VCo3Ga2 (P4/mmm), (1 1 0) facet, 11.4 Å slab
functional: r²SCAN
density of states N(E) averaged over approximately EF ± 0.2 eV: 0.742 states/eV per atom

PtBi2Se (R-3m), (11-20) facet, 5.9 Å slab
functional: TM
density of states N(E) averaged over approximately EF ± 0.2 eV: 0.533 states/eV per atom

UHg2 (P6/mmm), (11-20) facet, 7.6 Å slab
functional: HSE06
density of states N(E) averaged over approximately EF ± 0.2 eV: 0.527 states/eV per atom
spin polarization near EF: -17.54 %
highest spin moment of any atom: 2.749 μB

YScAgCu, (110)-oriented slab, roughly 10 Å in thickness, outermost Y sites occupied by Lu
functional: r²SCAN
density of states N(E) averaged over approximately EF ± 0.2 eV: 0.863 states/eV per atom

BaCaAu2 (P4/mmm), (1 1 0) facet, 10.6 Å slab
functional: r2SCAN+D4
remark: doubtful
density of states N(E) averaged over approximately EF ± 0.2 eV: 0.677 states/eV per atom

BaSr4Ca (P4/mmm)
functional: vdW-DF3-opt2
density of states N(E) averaged over approximately EF ± 0.2 eV: 1.314 states/eV per atom

SrPdAgAs2 (P4/nmm), (100) surface, 6.6 Å film
functional: MS-B86bl
density of states N(E) averaged over approximately EF ± 0.2 eV: 0.652 states/eV per atom

MgRh2Ni (I-4m2), (1 0 0) facet, 5.6 Å slab
functional: HSE06
remark: doubtful
density of states N(E) averaged over approximately EF ± 0.2 eV: 0.696 states/eV per atom

TiHfTaSe6 (Cm), freestanding sheet, number of layers: 2
functional: r2SCAN+D3(BJ)
density of states N(E) averaged over approximately EF ± 0.2 eV: 0.391 states/eV per atom

TaSnPtS6 (Cm), freestanding sheet, number of layers: 2
functional: SOGGA
density of states N(E) averaged over approximately EF ± 0.2 eV: 0.403 states/eV per atom

RuSn4 (Ccce), (0 1 0) facet, 11.8 Å slab
functional: PBEsol
density of states N(E) averaged over approximately EF ± 0.2 eV: 0.699 states/eV per atom

HfZr5In4 (P4/mmm), (1 1 0) facet, 6.6 Å slab
functional: PBEsol
density of states N(E) averaged over approximately EF ± 0.2 eV: 1.194 states/eV per atom

WCoGe (P-62m)
functional: HSE06
density of states N(E) averaged over approximately EF ± 0.2 eV: 0.375 states/eV per atom
spin polarization near EF: -22.61 %
highest spin moment of any atom: 1.574 μB

HfZrGa2 (I-4m2), (0 0 1) facet, 10.1 Å slab
functional: PBEsol
density of states N(E) averaged over approximately EF ± 0.2 eV: 0.460 states/eV per atom

MgHf3N (Cmcm), (110) surface, 6.3 Å film
functional: r²SCAN
density of states N(E) averaged over approximately EF ± 0.2 eV: 1.098 states/eV per atom

Co3In2O8 (C2/m), (1 1 0) facet, 9.9 Å slab
functional: r²SCAN
density of states N(E) averaged over approximately EF ± 0.2 eV: 0.328 states/eV per atom
spin polarization near EF: -24.82 %
highest spin moment of any atom: 1.904 μB